First-principles data

Within r2SCAN+rVV10, InGaI2 (indium gallium iodide) in R-3m, no. 166 is found to have a nearest neighbours (Ga–I) of 3.27 Å and a nearest neighbours (In–I) of 3.42 Å.